K<sub>2</sub>Rh<sub>2</sub>S<sub>3</sub>Se [Cm] by r2SCAN => calculated bandgap 1.27 eV
YRuPd [Imma] by TM => electronic DOS in a window of about ±0.4 eV centered on the Fermi energy 0.697 states/eV per atom